Within r2SCAN meta-GGA, an In atom (neighbours O at 2.07, 2.10, 2.16, 2.17, 2.19 and 2.33 Å; nearest metal Ga at 3.11 Å) in amorphous In-Ga oxide (In:Ga = 1:5) (defect-free, quenched sample 4) (remark: not checked against measurements; a learned potential made the glass) is found to have an initial-state In 1s core-level binding energy shift relative to the In average in the defect-free film of -0.31 eV. Within HISS, a technetium dopant on a magnesium site (Tc(Mg)) in magnesia (spin magnetic moments of 2 and 3 μB in charge states +3 and +2, respectively) is found to have a mass-weighted lattice relaxation ΔQ between the +3 and +2 charge states of 1.05 amu^½ Å and a maximum atomic displacement between charge states +3 and +2 of 0.09 Å. V_N–Mg_B pair in isolated 1L h-BN was studied in r2SCAN+rVV10 (remark: depends on the cell's size; not checked against measurements), where its formation energy when neutral (from hcp Mg, α-B and N2 gas) equals 8.07 eV. The ligand transfer Cl* + Hacac → acac* + HCl, which hands acac to a top La atom (originally bonded to 8 Cl) on LaCl3 (10-10) (1.96 nm² supercell) was studied in RPBE//r2SCAN+rVV10 (remark: not checked against measurements), where its adsorption energy of the unreacted molecule (negative = exothermic) equals -0.14 eV, its net reaction energy including product desorption, relative to the separated reactants equals 0.14 eV, its energy of the adsorbed products relative to the separated reactants, before desorption equals 0.31 eV and its energy of the desorbed gaseous product relative to its adsorbed state equals -0.17 eV. Within r2SCAN+rVV10 with HSE06 band edges, a cobalt dopant on an arsenic site (Co(As)) in alpha-arsenic tritelluride (4i site, CN = 6 (Te), mean d = 2.88 Å) (remark: this method missed its lab check) is found to have an only stable charge state q of 0.00 e. An O atom (bonded to 1 In and 2 Ga; 3.48 Å from the defect) at an O vacancy (charge +2; the missing O was bonded to 2 In and 1 Ga; nearest metals In at 1.6 Å, Ga at 2.6 Å, In at 2.6 Å, Ga at 3.1 Å and Ga at 3.6 Å) in amorphous indium-gallium oxide (1:2 In:Ga) was studied in HSE06 on r2SCAN geometries (remark: such values missed their lab check; a learned potential made the glass; includes a lasting rearrangement of the glass), where its ¹⁷O QCC (C_Q) equals 5.54 MHz. Within PBEsol on HSE06 geometries, a sodium dopant on a strontium site neighboring a scandium dopant on a titanium site (Na(Sr)–Sc(Ti)) in tetragonal STO (charge -1, spin 1/2, about C1 symmetry, nucleus: O with 2 Ti at 1.92 to 2.01 Å and 2 Sr at 2.65 to 2.71 Å, 2.7 Å from the atom with the most spin) (remark: this charge is never the stable one; some of the distortion may be the host's own) is found to have a ¹⁷O isotropic hyperfine coupling constant of -3.13 MHz, an anisotropic part b of the ¹⁷O hyperfine interaction (A∥ = a_iso + 2b) of -8.71 MHz, an oxygen-17 quadrupole coupling constant (QCC) of -1.27 MHz and a Voronoi spin population of the atom of 0.055 electrons. the reaction Ru(C2H5)Cp(CO)2* → Ru(cyclo[CCHCHCHCH])(C2H5)(CO)2* + H* on Ru(0001) precovered with 5.0 C2H5 per nm² (supercell area of 1.59 nm²) was studied in r2SCAN+rVV10//rev-vdW-DF2 (remark: the same calculation in rev-vdW-DF2 missed its lab check on clean surfaces' barriers; the layer rearranges into a higher form than its reference, and a lower one may exist; the search may have missed a lower arrangement of the layer; any barrier to entering the layer is left out), where its transition-state energy referenced to the vapour-phase reactant equals -1.17 eV. Within r2SCAN+rVV10, one H2O molecule in amorphous Na2Si2O5 (at one cell's bottleneck, in a ring of 4 Na, 2 Si and 6 O atoms, centred 1.94 Å from the nearest atom of the undisturbed glass, closest contact H to O 1.48 Å, at the transition state) (remark: a learned potential made the glass; bonds of the glass change; for the intact gas, which may also react with the glass; one of the path's saddles is unconfirmed, so the barrier may be too low; a lower path may be missing) is found to have a q_Bader(molecule) of -0.08 e, a max. bond length (molecule) of 1.027 Å, a largest atomic displacement u_max (glass atoms only) of 0.75 Å and an E_strain (glass) of 0.75 eV. the gas-phase dissociative electron attachment e⁻ + VHEt3 → VHEt2⁻ (rearranged) + C2H5 was studied in PBE0-D3(BJ)//ωB97X-D3(BJ) (remark: not checked against measurements), where its Eth (thermochemical, 0 K) equals 0.85 eV. Within r2SCAN+rVV10, Ho-doped tetragonal (P42/nmc) HfO2 with Ho on 6.25% of cation sites and compensating vacancies on 1.56% of O sites (fully relaxed, single Hf30Ho2O63 SQS) (remark: this method missed its lab check; linear only in small fields; functionals disagree widely) is found to have a ⟨ε^S⟩, static relative permittivity of 58.3, a lowest principal static dielectric constant at constant strain of 20.0, a second-largest principal static permittivity at constant strain of 73.5 and an ε_max^S (static, largest principal value) of 81.4. Within DD-RSH-CAM, interstitial tungsten (W(i)) in BiSbTe3 (P2/m) (ordered alloy) is found to have a nearest-neighbour W–Te distance, charge state +3 of 2.79 Å, a nearest-neighbour W–Sb distance, charge state +2 of 2.76 Å and a nearest-neighbour W–Te distance, charge state 0 of 2.45 Å. A manganese dopant on a gallium site neighboring a tin dopant on a gallium site (Mn(Ga)–Sn(Ga)) in gallium(III) nitride (charge 0, spin 5/2, about C1 symmetry, nucleus: Mn with 4 N at 2.05 to 2.09 Å, part of the defect and with the most spin) was studied in r2SCAN on HSE06 geometries, where its Voronoi spin population of the atom equals 4.468 electrons. Within r2SCAN+rVV10, the band of the Al-O stretch of O bonded to two Al and Hf (mixed with the Al-O stretch of O bonded to three Al and Hf; one mode per cell) at the reacting site before the step HfCl3* → HfCl2* + Cl* (earlier: HfCl4 dissociates at its bond to Cl) on clean alpha-Al2O3 (0001) (1.4 nm² surface cell) (remark: other bonds also changed, which the equation doesn't show; less sure, as it couples to atoms that were held) is found to have a contribution of the assigned motion to the band of 64 %. Within DFT (PBEsol), the band of the symmetric N-H stretch of hydrogen-bonded NH2 bonded to Si (mixed with the antisymmetric N-H stretch of weakly hydrogen-bonded NH2 bonded to Si; one mode per cell) at the reacting site before the step N-H* + SiMe3(NMe2) → N-SiMe3* + HNMe2 on NH2/NH-terminated amorphous Si3N4 (4.3 NH2/nm², 4.3 NH/nm²) (1.2 nm² surface cell) (remark: one small patch, and a learned potential made the glass) is found to have an average bond length for the stretching mode of 1.021 Å. Within DFT (PBEsol), the band of the C-C stretch of CH bonded to two C and Hf (the lower in wavenumber of 2 such; one mode per cell) at the reacting site before the step O-Hf(C5H5)(OH)2* + H2O → O-Hf(OH)3* + CpH (earlier: HfCp(NMe2)3 binds at O-H and loses NMe2 as HNMe2, then H2O replaces the grafted group's NMe2 with OH, releasing HNMe2 (twice)) on SiO2(101) (α-cristobalite, 4.9 single silanols/nm²) (1.6 nm² surface cell) (remark: not checked against measurements) is found to have an IR intensity per cell with the field normal to the surface of 0.6 km/mol. Within transition-state theory with Eckart tunneling on ωB97M-V//ωB97X-D3(BJ), the gas-phase formation of W(OH)3Br2 and HBr from W(OH)2Br3 and H2O by protonolysis (remark: this method missed its lab check on rates; strong spin-orbit coupling is left out) is found to have a base-10 logarithm of the high-pressure-limit probability of reaction per collision at 100 °C of -6.3, a base-10 logarithm of the high-pressure-limit probability of reaction per collision at 200 °C of -6.0, a base-10 logarithm of the high-pressure-limit probability of reaction per collision at 300 °C of -5.7 and a base-10 logarithm of the high-pressure-limit probability of reaction per collision at 400 °C of -5.5. Within r2SCAN on r2SCAN+rVV10 geometries, an F atom (bonded to 2 W of the surface; one of 3 alike) of the adsorbed product of the step WF4* → WF3* + F* (earlier: WF6 dissociates at its bond to F, then the fragment gives F to the face) on clean W(110) (surface coverage 0.88 nm⁻²) (remark: the product may have lower forms) is found to have a ground-state Bader charge of F of -0.71 e, a Bader charge of F with the core hole (hole charge included) of -0.05 e, an adsorbate Bader electron gain in the core-hole state (overstates charge transfer) of 0.42 and a spread of the F 1s initial-state shifts across like atoms (highest minus lowest) of 0.25 eV. dissociation of adsorbed WCl6 into WCl5* and Cl* on Si-terminated WSi2(112) (tetragonal phase) bearing 4.8 CH3 per nm² (supercell area of 1.24 nm²) was studied in harmonic transition-state theory on RPBE//rev-vdW-DF2 (remark: an adsorbed state may be short-lived; the barrier may be too high, as the path starts above the reactants' lowest state; the layer rearranges into a higher form than its reference, and a lower one may exist), where its 300 °C reverse rate constant per site at unit coverages, log10(k/s⁻¹) equals 7.9. The reaction Si-O + H2 → Si-H + H-O of one molecule with one Si-O bond in Zn2SiO4 in non-crystalline form (for cleavage of an individual 1.62 Å Si–O bond chosen for a low-lying transition state, target Si bearing 4 O, departing O shared by 1 Si and 2 Zn at 120° and 141° to that bond) was studied in transition-state theory on r2SCAN+rVV10 (remark: not checked against measurements; a learned potential made the glass; other bonds change too; the search is unsure in glasses with a metal; reducing the cations instead may be far more favourable; rough, as the saddle's unstable mode wasn't resolved; the attacked bond doesn't fully break; no tunnelling or back reaction), where its intrinsic rate constant at 400 °C with the molecule in place at the bond (log10 of the value in s⁻¹) equals 4.5, its log10 of the number of reactions per bond per second at 400 °C when equilibrated with the gas at 1 bar equals -5.2, its intrinsic rate constant at 900 °C with the molecule in place at the bond (log10 of the value in s⁻¹) equals 7.6 and its log10 of the number of reactions per bond per second at 900 °C when equilibrated with the gas at 1 bar equals -0.4. the reaction Al(C2H5)2(Cp)* → Al(C2H5)2* + (Cp)* on Al-terminated NiAl(100) was studied in harmonic transition-state theory on r2SCAN+rVV10//rev-vdW-DF2 (remark: the same calculation in rev-vdW-DF2 missed its lab check on barriers; no saddle was found on the path), where its 300 °C reverse rate constant per site at unit coverages, log10(k/s⁻¹) equals 5.7 and its log10 of the reactive uptake coefficient per gas-surface collision at T = 300 °C equals 0.0. RuAl (CsCl structure) Σ3 (111)[1-10] STGB containing Zn substituted for Ru (solute coverage 1.62 atoms/nm²) was studied in PBEsol + Landauer transport (remark: the same calculation in r2SCAN missed its lab check on pure metals' clean boundaries; may not be converged), where its change in specific resistance relative to the clean grain boundary equals 0.34 fΩ m², its resistance-area product equals 1.84 fΩ m², its average electron reflection coefficient equals 71.8 % and its areal Landauer conductance equals 0.3913 ×10¹⁵ S/m². polar orthorhombic (Pca21) Hf0.5Zr0.5O2 with Ba on 6.25% of the cation sites and Ta on 12.5% of the cation sites (stress-free, one quasi-random Hf13Zr13Ta4Ba2O64 cell, uniform polarization reversal through the tetragonal structure) was studied in r2SCAN+rVV10 (remark: not checked against measurements), where its polarization reversal barrier equals 41.8 meV per formula unit, its reaction energy of polarization switching, E_final − E_initial, without dopant rearrangement equals -16.9 meV per formula unit and its ½ΔP on switching, c-axis component equals 53.2 μC cm⁻². A Zn atom (bonded to 4 O; 3.75 Å from the defect) at an O vacancy (charge 0; the missing O was bonded to 3 In and 1 Zn; nearest metals In at 1.7 Å, Zn at 1.9 Å, In at 2.5 Å, In at 2.6 Å and In at 3.2 Å) in amorphous mixed oxide of indium, gallium and zinc in the atomic proportions 2:1:3 was studied in r2SCAN meta-GGA (remark: not checked against measurements; a learned potential made the glass; includes a lasting rearrangement of the glass; with the core hole its sign may differ), where its initial-state Zn 1s core-level binding energy shift relative to the Zn average in the defect-free film equals 0.45 eV and its initial-state zinc 1s core-electron binding energy minus that of the same atom without the defect equals 0.13 eV. An ordered alloy with C on 1 of 8 Al sites in aluminum nitride (P6_3mc) (Al7CN8 on the wurtzite lattice, uncharged Cm cell, pure shear on (10-10) toward [-12-10], all other stresses held at zero) was studied in DFT (PBEsol) (remark: the cell distorts with no load, and only one orientation of that was followed), where its true shear stress τ at γ = 19.2% equals 11.6 GPa and its true shear stress τ at γ = 21% equals 10.2 GPa. the aqueous reduction reaction [GeF(OH)5]²⁻ + 2 H⁺ + 2 e⁻ ⟶ [GeOF(OH)]²⁻ + 3 H2O was studied in ωB97M-V/SMD//B3LYP-D4 with 12 explicit outer waters (remark: the method's mean absolute error on like measurements is 0.19 V), where its standard-state reduction potential referenced to SHE equals -0.42 V. the abstraction reaction RhH(CO)4 + CF3 → Rh(CO)4 + CHF3 in the gas phase was studied in transition-state theory with Eckart tunneling on r2SCAN-D4//ωB97X-D3(BJ) (remark: not checked against measurements; overstated, as the saddle lies below the reactants), where its common logarithm of the high-pressure limiting rate coefficient in cm³ molecule⁻¹ s⁻¹ at 100 °C equals -12.9, its common logarithm of the high-pressure limiting rate coefficient in cm³ molecule⁻¹ s⁻¹ at 200 °C equals -13.2, its common logarithm of the high-pressure limiting rate coefficient in cm³ molecule⁻¹ s⁻¹ at 300 °C equals -13.3 and its common logarithm of the high-pressure limiting rate coefficient in cm³ molecule⁻¹ s⁻¹ at 400 °C equals -13.4. Within DFT (PBEsol), the band of the symmetric Mo-N stretch of N bonded to two C and two Mo (mixed with the motion of the slab's own bonds; one mode per cell) at the reacting site before the step NMe2* → MeN=CH2* + H* (earlier: NMe2 is adsorbed alone) on clean Mo(110) (1.1 nm² surface cell) (remark: such values missed their lab check in r2SCAN+rVV10) is found to have a vibrational frequency in the harmonic approximation of 319 cm-1. Within r2SCAN meta-GGA, As diffusion along the coincidence interface of Rh(111) with Al-terminated α-Al2O3(0001) (coincidence-site match of 3:1 surface cells, θ = 30°, Al2O3 strain -2.2%, -2.2%) (remark: this method missed its lab check; an idealized interface; the cell's two interfaces act on each other across the thin layer) is found to have a migration energy of the As–vacancy pair on Rh sites along [-101] of 1.40 eV and a migration energy of the As–vacancy pair on Rh sites along [1-21] of 1.40 eV. One He atom in amorphous Hf2Si2O5N2 was studied in rev-vdW-DF2 on r2SCAN+rVV10 geometries (remark: not checked against measurements; a learned potential made the glass; in some cells a structure isn't fully relaxed), where its solution energy at the most stable site (relative to the free gas, negative if bound, median of 5 cells) equals 0.00 eV. Within r2SCAN meta-GGA, a vacancy of O in α-quartz GeO2 (P3121) (net spin 0 μB at charge +2 and 1 μB at charge +1) (remark: one charge is never the lowest (negative U); one vibration describes it poorly; such values missed their lab check) is found to have a S (q = +2, from the q = +1 geometry) of 81, an accepting-mode phonon energy ħΩ for charge state +2, along the +2/+1 configuration coordinate of 23 meV and an accepting-mode phonon energy ħΩ for charge state +1, along the +2/+1 configuration coordinate of 23 meV. Within PBEsol on rescaled r2SCAN geometries, a free-standing 0.61 nm diameter [100] nanowire of tantalum mononitride (Fm-3m) (12 atoms per unit cell, composition Ta6N6) (remark: not checked against measurements; partly reconstructed from the ideal cut) is found to have an E − E_bulk per atom at 0 K of 0.760 eV atom⁻¹ and an effective surface energy γ_eff at 0 K (excess energy per nominal area) of 1.76 J m-2.